First-principles data

* As vacancy near the pseudomorphic In0.5Al0.5As/In0.5Ga0.5As(001) interface, 2.2 Å into the In0.5Al0.5As from interface 1, at a site bonded to 2 Al + 2 In, Fermi level at the VBM of In0.5Ga0.5As, against grey As: HISS (remark: one site in one model; not checked against measurements) formation energy, charge state +3 3.09 eV, formation energy, charge state +2 3.22 eV, formation energy, charge state +1 2.81 eV, formation energy, charge state 0 3.88 eV, formation energy, charge state -1 4.88 eV
* O-doped 3C-SiC (F-43m) with 6.25% of the Si sites substituted (3.0×10²¹ cm⁻³), periodic array of neutral dopants, at the undoped r2SCAN lattice, second-lowest competing form, site symmetry -43m: DFT (r2SCAN) (remark: not checked against measurements) energy difference from the preferred form (site symmetry mm2) 0.55 eV, mean O nearest-neighbour bond length 1.946 Å, shift of O away from its nominal lattice site 0.00 Å
* amorphous Ga-Zn oxide (Ga:Zn = 1:5), O atom (neighbours Zn at 1.90 Å (which has 4 O), Zn at 1.94 Å (3 O), Zn at 2.01 Å (4 O), Zn at 2.06 Å (3 O); 2.82 Å from the defect) at an O vacancy (charge 0; the missing O was bonded to 4 Zn; nearest metals Zn at 1.5 Å, Zn at 1.7 Å, Zn at 2.0 Å, Zn at 2.1 Å and Zn at 2.8 Å), 1 eV broadening, energy scale calibrated to ZnO's measured peak: LAK with a full core hole on r2SCAN geometries (remark: such values missed their lab check; a learned potential made the glass) photon energy at which the O K-edge absorption cross section first reaches 0.25 Mb 531.55 eV, E_centroid (O K-edge XAS, 528–548 eV) 538.56 eV, location of the 1st of 3 maxima in the O K-edge absorption cross-section 536.2 eV, hν at the 2nd of 3 O K-edge absorption maxima 543.3 eV, oxygen K-edge NEXAFS peak position (3rd peak out of 3) 545.5 eV
* intergranular rhodium vacancy transport in CsCl-type RhAl along the Σ3 (112)[1-10] symmetrical tilt boundary: DFT (PBEsol) (remark: not checked against measurements) ΔE_seg (reference: same defect in bulk RhAl, negative = segregation favored) -0.03 eV
* AlCpI2 adsorbed on Al/Cu-terminated θ-CuAl2(101): detailed balance with unit sticking on RPBE//rev-vdW-DF2 (remark: the same calculation in rev-vdW-DF2 missed its lab check on binding energies) log10 of the desorption rate constant in s⁻¹ at 200 °C 11.5, log10 of the desorption rate constant in s⁻¹ at 300 °C 12.5, log10 of the desorption rate constant in s⁻¹ at 400 °C 13.1
* amorphous indium gallium zinc oxide with an atomic ratio of In:Ga:Zn = 1:4:1, Ga atom (bonded to 4 O; 3.02 Å from the defect) at interstitial H (charge +1; as a hydroxyl; nearest metals Ga at 2.3 Å, Ga at 2.4 Å, Ga at 2.7 Å, Ga at 3.0 Å and Ga at 3.0 Å): DFT (r2SCAN) (remark: such values missed their lab check; a learned potential made the glass) gallium-71 quadrupolar coupling C_Q 12.0 MHz, ηQ 0.73
* initially bare amorphous HfO2, then modified (O replaced by 2 F: 0.8 per nm²), recoil ejection of F from the surface, kick along the outward normal to the F atom, which has 2 F-Hf bonds to the surface and lies 0.57 Å below the highest atom, 1.19 nm² cell at 0 K, one trajectory after a recoil of 9.467 eV: r2SCAN molecular dynamics (remark: the fragment may still share charge with the slab where its flight was stopped; a learned potential made the glass) F height change z(5.58 fs) − z(0) 0.54 Å, F height change z(11.57 fs) − z(0) 1.07 Å, F height change z(17.05 fs) − z(0) 1.52 Å, F height change z(24.31 fs) − z(0) 2.04 Å, F height change z(32.37 fs) − z(0) 2.56 Å, F height change z(41.22 fs) − z(0) 3.07 Å
* CH3-precovered (8.6 nm⁻²), Al-terminated Al3Ta(110) with adsorbed CH4, lateral cell area: 1.4 nm²: optB88-vdW//rev-vdW-DF2 (remark: the same calculation in rev-vdW-DF2 missed its lab check on clean surfaces; the layer has a lower arrangement that the search missed) Ead (negative = bound) -0.19 eV, weakening of adsorption relative to the clean surface (positive if weaker) -0.02 eV
* 4H-SiC, hydrogen substitutional on carbon, 4H, H_C(k), q = -1, H relaxed off-site: DFT (r2SCAN) H off-site displacement Δr 0.96 Å
* bare Re(0001), ordered monolayer of the amine C18H39N (R-NH2 → RNH2*, R = octadecyl): r2SCAN+rVV10 on rev-vdW-DF2 geometries (remark: this kind of calculation missed its lab check) coverage Γ of lowest E per molecule (tested at 3.81, 4.36 and 5.08) 3.81 molecules/nm²
* additional Ge atom in organosilicate glass (SiCOH) containing one CH3 group for every three Si, q = +1, EF = Eg/2 above the VBM, average of the lowest-energy sites of all cells: DD-PBE0 on r2SCAN geometries (remark: not checked against measurements; the glass is a bond-switching model) formation energy with μ_Ge set to the energy of an isolated Ge atom -0.89 eV
* Co (P63/mmc), carbon in an interstitial position, ferromagnetic state, most favorable site, C–Co coordination number 6: RPBE shortest carbon-cobalt distance 1.86 Å, C offset from the nearest ideal Co position 1.77 Å
* w-AlN, calcium substitutional on aluminum, charge +1, spin 1, about Cs symmetry, nucleus: N with 4 Al at 1.85 to 1.90 Å, 2.82 Å from the atom with the most spin, mean of 2 alike: PBEsol on HSE06 geometries isotropic ¹⁴N hfcc 0.70 MHz, nitrogen-14 anisotropic hyperfine parameter (A∥ − a)/2 1.59 MHz, ¹⁴N nuclear quadrupole coupling constant 0.14 MHz, atomic spin population (Voronoi partitioning) 0.063 electrons
* amorphous Si2N2O with 1.7 NH2, 3.4 OH and 3.4 NH per nm², etch step (*NH)2(*O)Si(OH) + H2O(g) → (*NH)2Si(OH)2 + *OH (H2O breaking the Si-O back bond), at the Si that starts bonded to O at 1.62, O at 1.66, N at 1.70 and N at 1.73 Å, whose 1.66 Å bond breaks, 1.18 nm² cell: rev-vdW-DF2//r2SCAN+rVV10 (remark: r2SCAN+rVV10 missed its lab check on barriers; a lower path may exist; its edge-sharing tetrahedra may be unusually reactive; one patch of a glass that a learned potential made; one site of one small amorphous model; the surface is metastable, as it has a lower form) forward barrier from the adsorbed state 2.11 eV, ETS (relative to separated reactants) 1.42 eV, Ea (reverse) 1.86 eV
* Mg-substituted GaAlAs2 (P-4m2, 12.5% of the Ga sublattice, dopant concentration 1.4×10²¹ cm⁻³), ordered alloy, neutral dopants in a periodic supercell, undoped r2SCAN lattice parameters, without SOC: LAK on r2SCAN geometries (remark: the same calculation in HSE06 missed its lab check) Burstein–Moss shift of the undoped host at the same hole concentration in the rigid-band approximation 0.330 eV, optical mass m_opt of the pristine host in the rigid-band approximation (RBA) at equivalent hole doping 0.526 mₑ, unscreened plasma energy of the undoped host in the rigid-band approximation at the same hole concentration 1.89 eV
* pristine GaP(110) surface, etch step (*P)2(*PBr)GaBr → the surface without it + GaBr(g) (GaBr leaving; once the site has reacted with 1 Br2), A = 1.25 nm² per surface cell: r2SCAN+rVV10 (remark: not checked against measurements) reaction energy to the separated products 3.17 eV, energy of the desorbed gaseous product relative to its adsorbed state 1.34 eV
* vacancy-compensated Mg-doped Pca2₁ Hf0.25Zr0.75O2, Mg on 6.25% of cation sites and vacancies on 3.12% of O sites, mechanically free, single Zr23Hf7Mg2O62 SQS, monodomain, long axis as 1, polarization as 3, sign of P taken from the fluorite reference: DFT (LDA) (remark: not checked against measurements) second-order elastic constant C11 353 GPa, second-order elastic constant C22 386 GPa, second-order elastic constant C33 389 GPa, second-order elastic constant C23 137 GPa, second-order elastic constant C13 118 GPa, second-order elastic constant C12 152 GPa
* hydroxylated α-Al2O3(0001) surface with 15.3 bridging OH groups per nm², band of the twist of CH2 bonded to two C (the lower in wavenumber of 2 such; one mode per cell) at the reacting site after the step Ru(chd)(CO)3 → Ru(chd)(CO)2* + CO (chd = 1,3-cyclohexadiene), A_cell = 1.4 nm²: DFT (PBEsol) (remark: not checked against measurements; the product may have lower forms) IIR per cell (E ⊥ surface) 2.8 km/mol
* the reaction Rh(CH2CHCH2)(CO)2* → Rh(CO)2* + CH2CHCH2* on Si-terminated MnP-type RhSi(011) (axes b < a < c) precovered with 12.6 Si per nm², 1.58 nm² cell: harmonic transition-state theory on RPBE//rev-vdW-DF2 (remark: an adsorbed state may be short-lived; the search may have missed a lower arrangement of the layer; may be too fast, as any rise to the separated fragments isn't counted) log₁₀ of the forward rate constant kf (s⁻¹) at 200 °C 13.0, log₁₀ of the forward rate constant kf (s⁻¹) at 300 °C 13.1, log₁₀ of the forward rate constant kf (s⁻¹) at 400 °C 13.1
* α-cristobalite SiO2(101) with 4.9 NH2 per nm², etch step (*O)SiF3 + Cl2(g) → *OCl + SiClF3(g) (Cl2 breaking the last Si-O back bond; once the site has reacted with 2 HF), 1.63 nm² slab model: rev-vdW-DF2//r2SCAN+rVV10 (remark: not checked against measurements; the surface is metastable, as it has a lower form) initial-state adsorption energy Ead (negative for binding) -0.56 eV, overall reaction energy (isolated reactants to isolated products) 1.43 eV, reaction energy from separated reactants to adsorbed products 1.16 eV, energy required to desorb the volatile reaction product 0.27 eV
* argutite (GeO2), silver substitutional on germanium, total magnetic moment 2 μB for q = -1 and 1 μB for q = -2: DD-r2SCAN configuration-coordinate difference ΔQ between the q = -1 and q = -2 equilibrium geometries 1.24 amu^½ Å, maximum displacement of any atom between the q = -1 and q = -2 geometries 0.13 Å
* HfN (Fm-3m), yttrium diffusion by exchange with a vacancy, Hf-site substitutional–vacancy pair, vacancy also on the Hf site: PBEsol on r2SCAN geometries (remark: the same calculation in r2SCAN missed its lab check) activation energy of diffusion at a fixed vacancy concentration 4.80 eV
* gaseous GeMe, name: methylgermanium: G0W0@ωB97X-D3(BJ)//ωB97X-D3(BJ) (remark: not checked against measurements) binding energy of occupied level 7 counted down from the HOMO, degenerate levels counted once 22.4 eV
* the reaction cyclo[CCCCHCH]* → CCHCHCC* on Si/Ti-terminated Ti5Si3(0001): optB88-vdW//rev-vdW-DF2 (remark: the same calculation in rev-vdW-DF2 missed its lab check; the program warned about an electronic state) ETS − EIS, with the adsorbed reactant as initial state 1.32 eV
* Mg-doped polar orthorhombic (Pca2_1) ZrO2 with Mg on 3.12% of cation sites, compensating vacancies on 1.56% and uncompensated vacancies on 1.56% of the O sites, fully relaxed, single Zr31MgO62 SQS: r2SCAN+rVV10 (remark: not checked against measurements) mean static relative permittivity at constant strain 25.3, orientationally averaged ε∞ 5.17, static dielectric constant along the long a axis at fixed strain 21.1, constant-strain static dielectric constant, b-axis component 26.4, clamped static relative permittivity along the polar axis c 28.4
* one adsorbed O atom on an Al(110) substrate: r2SCAN+rVV10 shortest distance to an Al atom at the most stable adsorption site 1.81 Å, height above the topmost atom of the clean surface at the most stable adsorption site 0.43 Å, net Bader charge at the lowest-energy adsorption site -1.84 e, unsigned Hirshfeld spin moment of the adatom in its ground-state adsorption site 0.00 μB
* Cl-covered Ge(111) with one adatom bound to each topmost Ge, etch step (*Ge)3GeCl + F(g) → (*Ge)2GeClF + *Ge• (F• breaking the Ge-Ge back bond), 1.25 nm² slab model: rev-vdW-DF2//r2SCAN+rVV10 (remark: not checked against measurements) reaction energy from separated reactants to product -2.64 eV
* O on N's site with added H near the interface of Si3N4 on the polar faces of GaN, 6.0 Å into the GaN from its (000-1) nitrogen-face interface with Si3N4 (interface 2): DFT (r2SCAN) (remark: one site in one model; not checked against measurements) binding energy Eb referenced to an isolated H atom, positive for a bound state, with the defect charge unchanged at +1 -0.47 eV, binding energy (BE) relative to gas-phase atomic H (EF − E_VBM = 0 in GaN, positive means bound) 2.82 eV, energy gain on capture of a neutral H atom from vacuum (Fermi level at the centre of the GaN gap, positive if exothermic) 1.64 eV, hydrogen binding energy referenced to the isolated atom in the n-type limit (Fermi energy at the CBM of GaN, positive if favorable) 1.17 eV
* MgO (Fm-3m), defect pair of a titanium substitutional on magnesium and an oxygen vacancy, charge +1, spin 1/2, about C2v symmetry, nucleus: O with 6 Mg at 2.09 to 2.11 Å, 4.67 Å from the atom with the most spin, mean of 2 alike: r2SCAN on HSE06 geometries ¹⁷O nuclear quadrupole coupling e²Qq/h -0.30 MHz, atomic spin population (Voronoi partitioning) -0.002 electrons
* amorphous In-Ga-O with In:Ga = 1:2, O atom (bonded to 3 In and 1 Ga; to 2 In and 1 Ga without the defect; 2.60 Å from the defect) at interstitial H (charge -1; as H on metal; nearest metals In at 1.9 Å, In at 2.0 Å, Ga at 3.2 Å, Ga at 3.2 Å and In at 3.5 Å): DFT (r2SCAN) (remark: such values missed their lab check; a learned potential made the glass; usually not the lowest form at this charge; includes a lasting rearrangement of the glass) oxygen-17 quadrupolar coupling C_Q 1.98 MHz, ηQ 0.31
* bare tetragonal SrTiO3(001), TiO2-ended, ordered monolayer of the phosphonic acid C6H7O3P (R-PO(OH)2 → RPO3H* + H*, R = phenyl, H* on a surface anion), coverage 2.2 molecules nm⁻², 2 per surface cell: rev-vdW-DF2 (remark: this kind of calculation missed its lab check; such changes were mostly too negative) work function shift relative to the uncoated surface, from the vacuum potential step in the absence of band bending -0.82 eV
* YAG (Y3Al5O12) (Ia-3d), Pb on Al's site, on the 16a site with 6 O neighbours at a mean 1.92 Å: r2SCAN with HSE06 band edges (remark: spin-orbit coupling matters here, and is left out; the host's gap may be too narrow; this method missed its lab check) ε(-1/+1) − Ev 3.75 eV, Ec − ε(-1/+1) 2.50 eV